The band of the Hf-O stretch of OH bonded to Hf (mixed with the bend of OH bonded to Hf; the 3rd highest in wavenumber of 3 such; 2 modes per cell) at the reacting site before the step Hf-O-H* + ZnEt2 → Hf-O-ZnEt* + C2H6 (earlier: HfCl4 binds at O-H and loses Cl as HCl, then H2O replaces the grafted group's Cl with OH, releasing HCl (three times)) on hydroxylated α-cristobalite SiO2(101) (single silanols, 4.9 OH/nm²) (1.6 nm² supercell) was studied in r2SCAN+rVV10 (remark: such values missed their lab check in r2SCAN+rVV10), where its harmonic wave number of the lowest-energy mode in the band equals 536 cm-1, its highest harmonic normal-mode frequency within the band equals 552 cm-1, its band position in the harmonic approximation with the electric vector perpendicular to the surface equals 538 cm-1 and its harmonic vibrational frequency (E ∥ surface) equals 546 cm-1.